Calculations on an O vacancy (charge +1; the missing O was bonded to 4 In; nearest metals In at 2.0 Å, In at 2.3 Å, In at 2.4 Å, In at 2.8 Å and Zn at 3.7 Å) in amorphous In-Zn mixed oxide with a molar In-to-Zn ratio of 2:1 with LAK on r2SCAN geometries (remark: not checked against measurements; a learned potential made the glass; the structure isn't a minimum in HSE06; it may ionize in a larger cell; this form is never the stable one in HSE06) yield a square root of the second central moment of the full EPR spectrum due to In, Ga and H hyperfine interactions of 417.0 mT, a square root of the second central moment of the full EPR spectrum due to In, Ga and H hyperfine interactions without the nucleus contributing most of 13.7 mT and a spin delocalization (participation ratio, fraction of the ~170-atom cell) of 0.036.
Calculations on an O vacancy (charge +1; the missing O was bonded to 2 Ga and 1 Zn; nearest metals Ga at 1.8 Å, Ga at 1.9 Å, Zn at 2.1 Å, Ga at 3.2 Å and In at 3.5 Å) in amorphous In-Ga-Zn oxide (In:Ga:Zn = 10:1:1) with HSE06 on r2SCAN geometries (remark: not checked against measurements; a learned potential made the glass; it may ionize in a larger cell; this form is never the stable one in HSE06) yield a square root of the second central moment of the full EPR spectrum due to In, Ga and H hyperfine interactions of 44.7 mT, a square root of the second central moment of the full EPR spectrum due to In, Ga and H hyperfine interactions without the nucleus contributing most of 34.6 mT and a spin delocalization (participation ratio, fraction of the ~180-atom cell) of 0.056.
Calculations on an O vacancy (charge +1) in reduced-density amorphous InGaZnO₄ (ρ = 5.53 g cm⁻³) with LAK on r2SCAN geometries (remark: not checked against measurements; a learned potential made the glass; such forms are almost never the stable ones; some sites may ionize in a larger cell) yield a square root of the second central moment of the full In, Ga and H EPR hyperfine pattern (mean over 29 sites) of 191.0 mT, a narrowest overall EPR linewidth (standard deviation) from In, Ga and H hyperfine interactions across 29 sites of 11.3 mT, a SD of the complete ESR hyperfine pattern from In, Ga and H (maximum of 29 sites) of 561.9 mT and a 1σ spread over 29 sites in the rms width of the full EPR spectrum due to In, Ga and H hyperfine splittings of 153.0 mT.
With r2SCAN meta-GGA, we obtain for an O vacancy (charge +1; the missing O was bonded to 1 In, 1 Ga and 1 Zn; nearest metals Ga at 1.7 Å, In at 1.9 Å, Zn at 2.0 Å, Ga at 3.2 Å and Zn at 3.5 Å) in a-In–Ga–Zn–O with cation ratio In:Ga:Zn = 2:1:1 (remark: not checked against measurements; a learned potential made the glass; this form is never the stable one in HSE06) a square root of the second central moment of the full EPR spectrum due to In, Ga and H hyperfine interactions of 215.9 mT, a square root of the second central moment of the full EPR spectrum due to In, Ga and H hyperfine interactions without the nucleus contributing most of 34.7 mT and a spin delocalization (participation ratio, fraction of the ~170-atom cell) of 0.057.
Calculations on an O vacancy (charge +1; the missing O was bonded to 2 In and 1 Ga; nearest metals Ga at 2.0 Å, In at 2.1 Å, In at 2.2 Å, Ga at 3.7 Å and In at 3.7 Å) in amorphous In-Ga oxide (In:Ga = 1:1) with LAK on r2SCAN geometries (remark: not checked against measurements; a learned potential made the glass; this form is never the stable one in HSE06) yield a square root of the second central moment of the full EPR spectrum due to In, Ga and H hyperfine interactions of 101.5 mT, a square root of the second central moment of the full EPR spectrum due to In, Ga and H hyperfine interactions without the nucleus contributing most of 54.9 mT and a spin delocalization (participation ratio, fraction of the ~180-atom cell) of 0.070.
Calculations on interstitial H (charge 0; as H on metal; nearest metals In at 2.2 Å, In at 2.6 Å, Ga at 2.6 Å, In at 2.7 Å and In at 3.0 Å) in a-In–Ga–Zn–O with cation ratio In:Ga:Zn = 4:1:1 with HSE06 on r2SCAN geometries (remark: not checked against measurements; a learned potential made the glass; the structure isn't a minimum in HSE06; this form is never the stable one in HSE06) yield a square root of the second central moment of the full EPR spectrum due to In, Ga and H hyperfine interactions of 44.5 mT, a square root of the second central moment of the full EPR spectrum due to In, Ga and H hyperfine interactions without the nucleus contributing most of 23.6 mT and a spin delocalization (participation ratio, fraction of the ~170-atom cell) of 0.023.
Calculations on an O vacancy (charge +1; the missing O was bonded to 1 Ga and 3 Zn; nearest metals Ga at 1.9 Å, Zn at 2.5 Å, Zn at 2.6 Å, Zn at 2.7 Å and Ga at 3.6 Å) in amorphous Ga-Zn oxide (Ga:Zn = 1:1) with HSE06 on r2SCAN geometries (remark: not checked against measurements; a learned potential made the glass; this form is never the stable one in HSE06) yield a square root of the second central moment of the full EPR spectrum due to In, Ga and H hyperfine interactions of 132.0 mT, a square root of the second central moment of the full EPR spectrum due to In, Ga and H hyperfine interactions without the nucleus contributing most of 2.9 mT and a spin delocalization (participation ratio, fraction of the ~160-atom cell) of 0.022.
Calculations on an O vacancy (charge +1) in amorphous In-Ga-Zn oxide (In:Ga:Zn = 1:2:1) with HSE06 on r2SCAN geometries (remark: not checked against measurements; a learned potential made the glass; such forms are almost never the stable ones; some sites may ionize in a larger cell; some sites aren't minima in HSE06) yield a square root of the second central moment of the full In, Ga and H EPR hyperfine pattern (mean over 33 sites) of 202.6 mT, a narrowest overall EPR linewidth (standard deviation) from In, Ga and H hyperfine interactions across 33 sites of 19.4 mT, a SD of the complete ESR hyperfine pattern from In, Ga and H (maximum of 33 sites) of 773.8 mT and a 1σ spread over 33 sites in the rms width of the full EPR spectrum due to In, Ga and H hyperfine splittings of 197.6 mT.
Calculations on an O vacancy holding one H (charge 0; as H on metal; the missing O was bonded to 3 Ga; nearest metals Ga at 1.7 Å, Ga at 2.0 Å, Ga at 2.1 Å, Ga at 3.4 Å and Ga at 3.6 Å) in amorphous In-Ga-Zn oxide (In:Ga:Zn = 1:3:2) with r2SCAN meta-GGA (remark: not checked against measurements; a learned potential made the glass; this form is never the stable one in HSE06) yield a square root of the second central moment of the full EPR spectrum due to In, Ga and H hyperfine interactions of 77.8 mT, a square root of the second central moment of the full EPR spectrum due to In, Ga and H hyperfine interactions without the nucleus contributing most of 34.1 mT and a spin delocalization (participation ratio, fraction of the ~170-atom cell) of 0.043.
With r2SCAN meta-GGA, we obtain for an O vacancy (charge +1; the missing O was bonded to 4 In; nearest metals In at 2.0 Å, In at 2.0 Å, In at 2.3 Å, In at 3.6 Å and In at 3.7 Å) in a-In–Ga–Zn–O with cation ratio In:Ga:Zn = 5:1:3 (remark: not checked against measurements; a learned potential made the glass; it may ionize in a larger cell; this form is never the stable one in HSE06) a square root of the second central moment of the full EPR spectrum due to In, Ga and H hyperfine interactions of 198.1 mT, a square root of the second central moment of the full EPR spectrum due to In, Ga and H hyperfine interactions without the nucleus contributing most of 130.5 mT and a spin delocalization (participation ratio, fraction of the ~170-atom cell) of 0.096.
With r2SCAN meta-GGA, we obtain for an O vacancy holding one H (charge 0; as H on metal; the missing O was bonded to 1 In and 3 Zn; nearest metals In at 1.9 Å, Zn at 1.9 Å, In at 2.4 Å, In at 2.6 Å and Zn at 3.2 Å) in amorphous In-Zn oxide (In:Zn = 1:2) (remark: not checked against measurements; a learned potential made the glass; it may ionize in a larger cell; this form is never the stable one in HSE06) a square root of the second central moment of the full EPR spectrum due to In, Ga and H hyperfine interactions of 184.0 mT, a square root of the second central moment of the full EPR spectrum due to In, Ga and H hyperfine interactions without the nucleus contributing most of 7.5 mT and a spin delocalization (participation ratio, fraction of the ~160-atom cell) of 0.076.
Calculations on an O vacancy (charge +1; the missing O was bonded to 2 In and 1 Ga; nearest metals Ga at 1.8 Å, In at 2.5 Å, In at 2.5 Å, Zn at 2.9 Å and Ga at 3.0 Å) in amorphous In-Ga-Zn oxide (In:Ga:Zn = 2:3:1) with HSE06 on r2SCAN geometries (remark: not checked against measurements; a learned potential made the glass; it may ionize in a larger cell; this form is never the stable one in HSE06) yield a square root of the second central moment of the full EPR spectrum due to In, Ga and H hyperfine interactions of 120.9 mT, a square root of the second central moment of the full EPR spectrum due to In, Ga and H hyperfine interactions without the nucleus contributing most of 56.9 mT and a spin delocalization (participation ratio, fraction of the ~170-atom cell) of 0.030.